First-principles data

With r2SCAN, we obtain for the (411) surface of Pt8Zn (space group I4/mmm) a surface energy of 1.83 J/m². With r2SCAN+rVV10, we obtain for the (101) surface of NaTlTe (space group P4/nmm) a surface energy of 0.30 J/m². With r2SCAN+rVV10, we obtain for the (107) face of Sr-Zn-Bi compound SrZnBi₂ (space group I4/mmm) a surface energy of 0.64 J/m². Calculations on the (022̄1) face of zirconium selenide Zr₂Se₃ (space group R3̄) with r2SCAN yield a surface energy of 0.69 J/m². With r2SCAN, we obtain for the (105) face of Tb₃P₂S (space group Immm) a surface energy of 1.01 J/m². With r2SCAN, we obtain for the (110) face of weberite calcium pyroantimonate (remark: may be polar) a surface energy of 1.58 J/m². With r2SCAN+rVV10, we obtain for the (001) face of barium copper oxide Ba₂CuO₃ (space group Immm) a surface energy of 0.61 J/m². With r2SCAN+rVV10, we obtain for the (210) face of sodium indium sulfide NaIn₅S₈ (space group F4̄3m) a surface energy of 0.55 J/m². Calculations on the (110) surface of ZrNbSi (space group I4/mmm) with PBEsol yield a surface energy of 2.32 J/m². With r2SCAN, we obtain for the (001) face of strontium zirconium oxide Sr₃Zr₂O₇ (space group Cmcm) a surface energy of 1.18 J/m². With r2SCAN, we obtain for the (102) face of Rh-Cu-Al compound Rh₃CuAl₂ (space group P4/mmm) a surface energy of 2.38 J/m². Calculations on the (110) face of A15 Ti₃Hg (space group Pm3̄n) with r2SCAN yield a surface energy of 2.03 J/m².